Formula & Symmetry & System & Functional & Remark & Result \\
\hline
Co & Fm-3m & substitutional Mn dopant (Mn_Co), 12.5% Mn doping & PW91 & - & mean density of states in a window of roughly ±0.4 eV centred on EF 1.489 states/eV per atom; spin polarization near the Fermi level -14.51 %; total spin moment ms of the cell 11.67 μB; max. atomic spin moment ms 1.887 μB \\
NiCu2 & Immm & neutral Cu vacancy, 27-atom cell & r2SCAN & - & mean density of states in a window of roughly ±0.4 eV centred on EF 0.850 states/eV per atom \\
Au3Ag3Sn2 & Amm2 & - & r2SCAN & doubtful & mean density of states in a window of roughly ±0.4 eV centred on EF 0.287 states/eV per atom \\
delta-AuSn(11-20) surface & P63/mmc & 6.5 Å thick & PBE & - & mean density of states in a window of roughly ±0.4 eV centred on EF 0.604 states/eV per atom \\
MoReS2Te2 & Imm2 & As substitutional on S (As_S) (next to 2 Mo and 1 Re), 12.5% As doping & PBEsol & doubtful: the average over energy may be far from the value at the Fermi level itself, and can even change the other way & mean density of states in a window of roughly ±0.4 eV centred on EF 0.452 states/eV per atom \\
ordered TiGe0.5Si1.5 & C2 & neutral Si-site vacancy (V_Si) (next to 2 Ge, 3 Si and 5 Ti), supercell of 36 atoms & r2SCAN & - & mean density of states in a window of roughly ±0.4 eV centred on EF 0.415 states/eV per atom \\
VFe2Al & Fm-3m & Mn substituting for Fe, 1 in 16 & PW91 & - & mean density of states in a window of roughly ±0.4 eV centred on EF 0.342 states/eV per atom \\
Hf5Ga3 intermetallic & P63/mcm & Ge substitutional on Ga (Ge_Ga), 16.7% Ge doping & optB88-vdW & - & mean density of states in a window of roughly ±0.4 eV centred on EF 0.599 states/eV per atom \\
Pd3In2PCl & R3m & S substitutional on P (S_P), 1 out of 4 & LDA & - & mean density of states in a window of roughly ±0.4 eV centred on EF 0.410 states/eV per atom \\
ordered Ta0.5Nb0.5C & P-6m2 & Sb substitutional on Nb (Sb_Nb), 1 out of 8 & r2SCAN & doubtful & mean density of states in a window of roughly ±0.4 eV centred on EF 0.323 states/eV per atom \\
SrAu5 intermetallic & P6/mmm & - & AM05 & - & mean density of states in a window of roughly ±0.4 eV centred on EF 0.364 states/eV per atom \\
pyrite-type PtBi2 & - & - & r2SCAN & - & mean density of states in a window of roughly ±0.4 eV centred on EF 0.328 states/eV per atom \\
TiPdSi2 (titanium palladium silicide) & Pmn21 & Al substitutional on Si (Al_Si) (next to 4 Pd, 4 Si and 3 Ti), 1 out of 16 & PBE & doubtful: the average over energy may be far from the value at the Fermi level itself, and can even change the other way & mean density of states in a window of roughly ±0.4 eV centred on EF 0.436 states/eV per atom \\
TiWCS & P-6m2 & - & PBE & - & mean density of states in a window of roughly ±0.4 eV centred on EF 0.436 states/eV per atom \\
K3Ba intermetallic & Fm-3m & - & PBEsol & - & mean density of states in a window of roughly ±0.4 eV centred on EF 1.193 states/eV per atom; polarization-averaged intraband plasma energy 3.158 eV; product of resistivity and electron mean free path, averaged over directions 22.74 10⁻¹⁶ Ω m²; enthalpy of mixing ΔH_mix with respect to pure Im-3m potassium and Im-3m barium 132.8 meV/atom \\
NbMoN2 & P3m1 & neutral O interstitial, 32-atom cell & r2SCAN & - & mean density of states in a window of roughly ±0.4 eV centred on EF 0.315 states/eV per atom \\
TiTa2NbAl12 intermetallic & Pmmm & - & LAK & doubtful: the average over energy may be far from the value at the Fermi level itself, and can even change the other way & mean density of states in a window of roughly ±0.4 eV centred on EF 0.223 states/eV per atom \\
W2MoReSe8 (tungsten molybdenum rhenium selenide) & Pmm2 & P substitutional on Se (P_Se) (site 1 of 4), 1 out of 16 & rev-vdW-DF2 & doubtful: the cells may differ in a second way, such as a distortion that only some of them made, so their differences needn't come from the stated change & mean density of states in a window of roughly ±0.4 eV centred on EF 0.282 states/eV per atom \\
WC-type TaAs & - & C substitutional on As (C_As), biaxial ε∥ = +1.5% on (0001), 25% C & PBE & - & mean density of states in a window of roughly ±0.4 eV centred on EF 0.452 states/eV per atom \\
PdNiSi2 (palladium nickel silicide) & Pmn21 & neutral Si-site vacancy (V_Si) (site 2 of 2), supercell of 32 atoms & PBEsol & - & mean density of states in a window of roughly ±0.4 eV centred on EF 0.274 states/eV per atom \\
Pd3PtGeSi3 & Pm & - & PBE & doubtful: the average over energy may be far from the value at the Fermi level itself, and can even change the other way & mean density of states in a window of roughly ±0.4 eV centred on EF 0.280 states/eV per atom \\
Ta4InTe4Se4 & F-43m & - & r2SCAN & - & mean density of states in a window of roughly ±0.4 eV centred on EF 0.602 states/eV per atom \\
W3MoS4Te4 & Pm & Br substitutional on S (Br_S) (site 2 of 4), 1 out of 8 & PBE+D3(BJ) & - & mean density of states in a window of roughly ±0.4 eV centred on EF 0.319 states/eV per atom \\
TaWMoP3 (tantalum tungsten molybdenum phosphide) & Pm & - & r2SCAN & - & mean density of states in a window of roughly ±0.4 eV centred on EF 0.384 states/eV per atom \\
VWN2 (vanadium tungsten nitride) & Imm2 & - & r2SCAN & - & mean density of states in a window of roughly ±0.4 eV centred on EF 0.472 states/eV per atom \\
Sr16GaHg15 intermetallic & Fm-3m & - & PW91 & - & mean density of states in a window of roughly ±0.4 eV centred on EF 0.672 states/eV per atom \\
Be4ReGa intermetallic & F-43m & Al substitutional on Ga (Al_Ga), 1 out of 4 & WC & - & mean density of states in a window of roughly ±0.4 eV centred on EF 0.474 states/eV per atom \\
Mo3NbS8 (molybdenum niobium sulfide) & P-6m2 & - & r²SCAN+D3(BJ)-ATM & - & mean density of states in a window of roughly ±0.4 eV centred on EF 0.183 states/eV per atom \\
LaAlGe (lanthanum aluminum germanide) & I41md & neutral Ge-site vacancy (V_Ge), supercell of 30 atoms & PBE & - & mean density of states in a window of roughly ±0.4 eV centred on EF 0.413 states/eV per atom \\
RhIr3O8 (rhodium iridium oxide) & Cmmm & neutral Ir-site vacancy (V_Ir) (site 2 of 2), supercell of 24 atoms & LDA & - & mean density of states in a window of roughly ±0.4 eV centred on EF 0.534 states/eV per atom \\
BaCu2Ga & R-3m & - & PBE & - & mean density of states in a window of roughly ±0.4 eV centred on EF 0.541 states/eV per atom \\
TaMoS4 (tantalum molybdenum sulfide) & P-6m2 & Fe substitutional on Ta (Fe_Ta), 1 out of 4 & LDA & doubtful & mean density of states in a window of roughly ±0.4 eV centred on EF 0.149 states/eV per atom \\